Calculated properties

Cr0.5Mo0.5P4 (space group No. 15), statistically disordered mixed crystal
functional: DFT-r2SCAN
average sphere-integrated spin moment magnitude per Cr atom: 1.16 μB
average sphere-integrated spin moment magnitude per Mo atom: 0.16 μB

LaTi0.375Y0.625O3 (space group Pnma), random alloy
functional: r²SCAN+U
average sphere-integrated spin moment magnitude per Ti atom: 0.67 μB

Zn0.125Ni0.875O (space group No. 225), statistically disordered mixed crystal
functional: r²SCAN+U
average sphere-integrated spin moment magnitude per Ni atom: 1.66 μB

Cu2Zn0.25Fe0.75SiS4 (space group No. 31), statistically disordered mixed crystal
functional: DFT-r2SCAN
average sphere-integrated spin moment magnitude per Fe atom: 3.21 μB

CuMo0.375W0.625O4 (space group No. 2), statistically disordered mixed crystal
functional: DFT-r2SCAN
average sphere-integrated spin moment magnitude per Cu atom: 0.67 μB
average sphere-integrated spin moment magnitude per O atom: 0.05 μB

Mo0.048Pt0.952S2 (space group No. 164), statistically disordered mixed crystal
functional: r²SCAN+rVV10
average sphere-integrated spin moment magnitude per Mo atom: 1.25 μB

Mn0.25Ni0.75MoO4 (space group No. 13), statistically disordered mixed crystal
functional: r²SCAN+U
average sphere-integrated spin moment magnitude per Ni atom: 1.69 μB
average sphere-integrated spin moment magnitude per Mn atom: 4.04 μB

Mn0.75Zn0.25S (space group No. 216), statistically disordered mixed crystal
functional: DFT-r2SCAN
average sphere-integrated spin moment magnitude per Mn atom: 4.13 μB

YAl0.125Ti0.875O3 (space group No. 62), statistically disordered mixed crystal
functional: r²SCAN+U
average sphere-integrated spin moment magnitude per Ti atom: 0.68 μB

Mn0.125V1.875O5 (space group No. 59), statistically disordered mixed crystal
functional: r²SCAN+rVV10
average sphere-integrated spin moment magnitude per Mn atom: 1.52 μB

LaTi0.875V0.125O3 (space group No. 14), statistically disordered mixed crystal
functional: r²SCAN+U
average sphere-integrated spin moment magnitude per Ti atom: 0.56 μB
average sphere-integrated spin moment magnitude per V atom: 2.04 μB

ScAg0.5Mn0.5Ge (space group No. 189), statistically disordered mixed crystal
functional: DFT-r2SCAN
average sphere-integrated spin moment magnitude per Sc atom: 0.09 μB
average sphere-integrated spin moment magnitude per Mn atom: 3.58 μB